Simulation summary

monoclinic Hf₄Nb₂Al₃C₃ [C2/c], Cᵢ⁰, 24-atom supercell, elemental reference states
functional: LAK
remark: doubtful: it includes the strain energy of another functional's geometry
formation energy: 1.37 eV

monoclinic Ti₂Se₃ [P2₁/m], Tiᵢ⁰, 30-atom cell, Se-rich growth conditions
functional: AM05
remark: doubtful: it includes the strain energy of another functional's geometry
formation energy: 2.07 eV

rhombohedral MgSc₂Pd₄Sn [R-3m], V_Sn⁰, 32-atom supercell, elemental reference states
functional: GAM
remark: doubtful: it includes the strain energy of another functional's geometry
formation energy: 3.25 eV

monoclinic Ga₄Al₂N₅P [Cm], V_Ga⁰ (site 3 of 4), 36-atom supercell, elemental reference states
functional: AM05
remark: doubtful: it includes the strain energy of another functional's geometry
formation energy: 4.42 eV

Pt5Se9Te [P3m1], neutral Se vacancy (site 3 of 9), 45-atom cell, from the pure elements
functional: r²SCAN+D3(BJ)
formation energy: 1.65 eV

SrPd4Si2 [P42/mnm], neutral Sr interstitial, 28-atom cell, from the pure elements
functional: MACE-MPA-0 (machine-learned potential)
remark: doubtful: the cell, or its vacuum, may be too small for this result
formation energy: 3.04 eV

cubic TiNi₄Au [F-43m], V_Au⁰, 24-atom supercell, elemental reference states
functional: MACE-MPA-0 (machine-learned potential)
formation energy: 2.23 eV

tetragonal WPt₆In [P4/mmm], V_W⁰, 32-atom supercell, elemental reference states
functional: SevenNet-0 (machine-learned potential)
formation energy: 1.77 eV

monoclinic Ga₂Al₄N₅As [Cm], V_N⁰ (site 3 of 5), 24-atom supercell, elemental reference states
functional: PET-OMAD-S (machine-learned potential)
formation energy: 2.48 eV

tetragonal Al₇P₂As₅ [I-4m2], V_Al⁰ (site 1 of 4), 70-atom supercell, elemental reference states
functional: r2SCAN
formation energy: 4.61 eV

AgIn4AlSe8 [P-42m], neutral Se vacancy (next to 1 Al and 2 In), 28-atom cell, from the pure elements
functional: PBEsol
formation energy: 1.95 eV

rhombohedral Cu₂Ni₃Ge₂ [R-3m], Cᵢ⁰, 28-atom supercell, elemental reference states
functional: PBEsol
formation energy: 2.74 eV

monoclinic Ta₂NbCN₂ [Cm], V_N⁰ (next to 4 Nb and 2 Ta), 36-atom supercell, elemental reference states
functional: HSE06
remark: doubtful: it includes the strain energy of another functional's geometry
formation energy: 3.85 eV

trigonal AuAg [P-3m1], Arᵢ⁰, 36-atom cell, Au-rich growth conditions
functional: r²SCAN+D4
remark: doubtful: it includes the strain energy of another functional's geometry
formation energy: 6.91 eV

rhombohedral RhPd₄ [R-3m], V_Pd⁰ (next to 12 Pd), 35-atom cell, Pd-rich growth conditions
functional: BEEF-vdW
remark: doubtful: it includes the strain energy of another functional's geometry
formation energy: 0.90 eV

monoclinic ordered In₀.₆Ga₀.₄P₀.₈As₀.₂ [Cm], In_Ga⁰ (site 1 of 2), 30-atom supercell, elemental reference states
functional: HSE06
remark: doubtful: it includes the strain energy of another functional's geometry
formation energy: 0.30 eV

orthorhombic Ca₂CdAs₂ [Cmc2₁], V_As⁰ (6-fold site), 30-atom supercell, elemental reference states
functional: mBEEF
remark: doubtful: it includes the strain energy of another functional's geometry
formation energy: 2.55 eV

cubic RhF₃ [Fd-3m], V_F⁰, 32-atom cell, F-rich growth conditions
functional: PBEsol
formation energy: 3.98 eV

LaYPS [R3m], neutral Y vacancy, 52-atom cell, from the pure elements
functional: PBEsol
formation energy: 4.27 eV

monoclinic Ga₂Al₅P₅As₂ [Cm], V_Al⁰ (site 5 of 5), 28-atom supercell, elemental reference states
functional: r2SCAN
remark: doubtful
formation energy: 5.12 eV

monoclinic Sn₃Ge₇Si₂ [C2], V_Ge⁰ (site 4 of 6), 36-atom supercell, elemental reference states
functional: PBEsol
formation energy: 0.84 eV

triclinic Ca₃Pd₂Sn₃ [P-1], V_Ca⁰ (14-fold site), 32-atom supercell, elemental reference states
functional: PBEsol
formation energy: 2.14 eV

rhombohedral YZr₂Cu₉ [R-3m], V_Cu⁰ (site 1 of 3), 36-atom supercell, elemental reference states
functional: r2SCAN
formation energy: 2.00 eV

rhombohedral Y₃RuO₆ [R-3], V_Ru⁰ (site 2 of 2), 40-atom supercell, elemental reference states
functional: r2SCAN
remark: doubtful: it includes the strain energy of another functional's geometry
formation energy: 4.84 eV